Simulation summary

compound & symmetry & functional & remark & result \\
\hline
Rh7B3 & P63mc & r2SCAN+rVV10//rev-vdW-DF2 & not checked against measurements & harmonic enthalpy of formation at 298 K -0.274 eV/atom \\
CrB-type AlZr & - & RPBE//rev-vdW-DF2 & - & harmonic enthalpy of formation at 298 K -0.468 eV/atom \\
β-silicon triboride & - & RPBE//rev-vdW-DF2 & not checked against measurements & harmonic enthalpy of formation at 298 K -0.041 eV/atom \\
MoSi2-type Ti$_2$Zn & I4/mmm, tetragonal & RPBE//rev-vdW-DF2 & not checked against measurements & harmonic enthalpy of formation at 298 K -0.154 eV/atom \\
cubic AlCu$_4$ & P2$_1$3, cubic & optB88-vdW//rev-vdW-DF2 & - & harmonic enthalpy of formation at 298 K -0.115 eV/atom \\
C49 hafnium disilicide & Cmcm, orthorhombic & rev-vdW-DF2 & - & harmonic enthalpy of formation at 298 K -0.556 eV/atom \\
cubic ZnZr & Pm$\bar{3}$m, cubic & rev-vdW-DF2 & not checked against measurements & harmonic enthalpy of formation at 298 K -0.299 eV/atom \\
AlB2-type zirconium diboride & - & rev-vdW-DF2 & not checked against measurements & harmonic enthalpy of formation at 298 K -1.052 eV/atom \\
trigonal discandium carbide (Sc$_2$C) & P$\bar{3}$m1, trigonal & r2SCAN+rVV10//rev-vdW-DF2 & not checked against measurements; counts from a magnetic state of an element, which rev-vdW-DF2 finds nonmagnetic & harmonic enthalpy of formation at 298 K -0.584 eV/atom \\
ε-titanium hydride & I4/mmm, tetragonal & r2SCAN+rVV10//rev-vdW-DF2 & not checked against measurements & harmonic enthalpy of formation at 298 K (from solid Ti and H2 gas at 1 bar) -0.539 eV/atom \\
WC-type molybdenum monocarbide & - & RPBE//rev-vdW-DF2 & not checked against measurements & harmonic enthalpy of formation at 298 K -0.129 eV/atom \\
monoclinic Al$_{45}$V$_7$ & C2/m, monoclinic & RPBE//rev-vdW-DF2 & - & harmonic enthalpy of formation at 298 K -0.149 eV/atom \\